DFT results

r²SCAN+D3(BJ) gives SrAgBi [I4_1md] a mean density of states in a window of roughly ±0.2 eV centred on EF of 0.197 states/eV per atom.

MACE-MPA-0 (machine-learned potential) predicts that hexagonal beta-CuCNS (under biaxial strain of -1% in the (10-10) plane) has a strain-induced change in total energy of 1.291 meV per atom and an average of the two in-plane principal stresses (tension taken as positive) of -1.146 GPa.

r2SCAN predicts that Ba2AuAs [R-3m] has a D_calc of 5.983 g/cm3, a ⟨dNN⟩ of 3.313 Å, an a-axis length of 4.815 Å, a cell parameter along the c axis of 22.67 Å and a shortest Au nearest-neighbor distance of 3.466 Å.

PBEsol gives MgCd4S2Se3 [R3m] a me* of 0.10 m_e.